DFT results

r2SCAN+rVV10 gives Re_2/α-cristobalite SiO2(101), F coverage 4.9 per nm² (lowest-energy 3D or upright configuration) (remark: may include a change of the surface itself) a minimum Re–Re distance within the cluster of 2.11 Å, a distance to the nearest surface O atom of 2.18 Å, a net Bader charge of the cluster of 0.32 e, a Hirshfeld-partitioned net spin moment on the supported cluster of 2.0 μ_B and a binding energy of the cluster to the surface, relative to the free cluster in the same frozen geometry (positive if bound) of 0.59 eV.

RPBE predicts that a 4-atom Re cluster on Co(0001) (lowest flat-lying form) has a minimum Re–Re distance within the cluster of 2.39 Å, a distance to the nearest surface Co atom of 2.41 Å, a net Bader charge of the cluster of 0.02 e, a Hirshfeld-partitioned net spin moment on the supported cluster of 0.6 μ_B and a binding energy of the cluster to the surface, relative to the free cluster in the same frozen geometry (positive if bound) of 9.96 eV.